La$_{2}$NBr$_{2}$F (Ibam), Br vacancy ($\mathrm{V_{Br}}$) by r2SCAN with HSE06 band edges => unpaired electrons (charge +1) 0.00, unpaired electrons (charge 0) 1
Mg$_{2}$ZnN$_{2}$ (I4/mmm), native N interstitial ($\mathrm{N_{i}}$) by r2SCAN with HSE06 band edges => unpaired electrons (charge +1) 0.00, unpaired electrons (charge 0) 1, unpaired electrons (charge -1) 0.00, unpaired electrons (charge -3) 0.00
Zn$_{2}$VN$_{3}$ (Cmc2$_{1}$), C incorporated on the N sublattice ($\mathrm{C_{N}}$), site 4a at 0 0.35 0.85 by r2SCAN with HSE06 band edges => unpaired electrons (charge +3) 0.00, unpaired electrons (charge +1) 0.00, unpaired electrons (charge 0) 1, unpaired electrons (charge -1) 0.00
wurtzstannite Cu$_{2}$HgGeS$_{4}$, Ge vacancy ($\mathrm{V_{Ge}}$) by r2SCAN with HSE06 band edges (remark: further charges may be stable) => unpaired electrons (charge +2) 0.00, unpaired electrons (charge 0) 0.00, unpaired electrons (charge -3) 1
LiHo$_{3}$Ge$_{2}$O$_{8}$F$_{2}$ (C2/c), Mg incorporated on the Li sublattice ($\mathrm{Mg_{Li}}$) by r2SCAN with HSE06 band edges => unpaired electrons (charge +1) 0.00, unpaired electrons (charge 0) 1, unpaired electrons (charge -1) 0.00
AuSeO3 (P-1), F on O's site, site 2i at 0.39 0.06 0.82 by r2SCAN+rVV10 with HSE06 band edges => unpaired electrons (charge +1) 0.00, unpaired electrons (charge 0) 1, unpaired electrons (charge -1) 0.00
brannerite-type MgV$_{2}$O$_{6}$, H at an interstitial site ($\mathrm{H_{i}}$) by r2SCAN with HSE06 band edges => unpaired electrons (charge +1) 0.00, unpaired electrons (charge 0) 1
β-MgSO$_{4}$, F incorporated on the O sublattice ($\mathrm{F_{O}}$), site 4c at 0.12 0.25 0.77 by r2SCAN with HSE06 band edges => unpaired electrons (charge +1) 0.00, unpaired electrons (charge 0) 1, unpaired electrons (charge -1) 0.00
perovskite LaRhO$_{3}$, Rh on the La site ($\mathrm{Rh_{La}}$) by r2SCAN with HSE06 band edges => unpaired electrons (charge 0) 0.00, unpaired electrons (charge -1) 1
cubic Y$_{2}$O$_{3}$ (Ia$\bar{3}$), Zn incorporated on the Y sublattice ($\mathrm{Zn_{Y}}$), site 24d at 0.28 0 0.25 by r2SCAN with HSE06 band edges => unpaired electrons (charge +3) 2, unpaired electrons (charge 0) 1, unpaired electrons (charge -1) 0.00
Ba$_{3}$TiS$_{5}$ (I4/mcm), Ba vacancy ($\mathrm{V_{Ba}}$), site 8h at 0.16 0.66 0 by r2SCAN+rVV10 with HSE06 band edges (remark: further charges may be stable) => unpaired electrons (charge +2) 0.00, unpaired electrons (charge 0) 0.00, unpaired electrons (charge -1) 1, unpaired electrons (charge -2) 0.00
2H delafossite CuInO$_{2}$, N incorporated on the O sublattice ($\mathrm{N_{O}}$) by r2SCAN with HSE06 band edges (remark: further charges may be stable) => unpaired electrons (charge 0) 1, unpaired electrons (charge -1) 0.00
two-layer pseudowollastonite (CaSiO$_{3}$), Ca vacancy ($\mathrm{V_{Ca}}$), site 4c at 0.25 0.25 0 by r2SCAN with HSE06 band edges (remark: further charges may be stable) => unpaired electrons (charge -1) 1, unpaired electrons (charge -2) 0.00
Sr$_{2}$V$_{2}$O$_{7}$ (C2/m), Sr vacancy ($\mathrm{Vac_{Sr}}$) by r2SCAN with HSE06 band edges => unpaired electrons (charge 0) 0.00, unpaired electrons (charge -1) 1, unpaired electrons (charge -2) 0.00
Cs$_{3}$AsS$_{4}$ (Pnma), S vacancy ($\mathrm{V_{S}}$), site 4c at 0.21 0.25 0.75 by r2SCAN+rVV10 with HSE06 band edges (remark: further charges may be stable; From another starting structure this defect rearranged the whole cell, so a lower form exists, its energies are upper limits, and its levels may be wrong) => unpaired electrons (charge +2) 0.00, unpaired electrons (charge +1) 1, unpaired electrons (charge 0) 0.00
ordered Mg$_{0.25}$Cd$_{0.75}$Te (I$\bar{4}$2m), Co incorporated on the Mg sublattice ($\mathrm{Co_{Mg}}$) by r2SCAN+rVV10 with HSE06 band edges => unpaired electrons (charge 0) 3, unpaired electrons (charge -1) 2